Mg6Pd2Cu (P-3m1), (11-20) surface, 6.9 Å film | optB88-vdW | calculated band-gap energy 0.00 eV
(100)-oriented orthorhombic MnCo surface (Pmma), 9.7 Å film | hybrid DFT (HSE06) | calculated band-gap energy 0.00 eV
tetragonal Nb$_4$N$_5$ (I4/m) | hybrid DFT (HSE06) | calculated band-gap energy 0.00 eV
(10$\bar{1}$0)-oriented hexagonal MgCuAs surface (P6$_3$mc), 17.7 Å film | BEEF-vdW | calculated band-gap energy 0.00 eV
FeIr$_2$Pt, (100)-cut slab, about 8 Å thick | hybrid DFT (HSE06) | calculated band-gap energy 0.00 eV
hexagonal La$_3$Rh$_2$CuIn$_3$ (P$\bar{6}$2m) | HSEsol | calculated band-gap energy 0.00 eV
tetragonal Cs$_2$MgCdAs$_2$ (P$\bar{4}$m2) | WC | calculated band-gap energy 0.53 eV
Ga4Sb3As (Amm2) | TPSSh | calculated band-gap energy 0.28 eV; vs experiment: GaAs0.25Sb0.75 (alloy, F-43m): band gap = 0.68 eV (polycrystal, 300 K, optical)